* ruthenium metal [P63/mmc, #194], atomic B_ads on the (0001) face, A step (close-packed, square microfacet) on (01-19), unreconstructed, terraces averaging 10.5 Å between alternating A and B steps, 1 B/8.1 Å of step at the step, B–Ru coordination 2 (foot) + 2 (edge): r²SCAN+rVV10 on rescaled PBEsol geometries (remark: not checked against measurements) E − E(most stable terrace site) -0.77 eV
* aluminum [Fm-3m, #225], atomic C_ads on the (111) face, bulk-terminated stepped (332) surface, B-type close-packed step with a triangular microfacet, 13.1 Å terraces, C at the step, one per 8.5 Å of step length, coordinated to 1 Al on the terrace, 1 at the step edge and 2 at the step foot: RPBE on rescaled PBEsol geometries (remark: not checked against measurements; sensitive to the k-mesh) E − E(most stable terrace site) -0.21 eV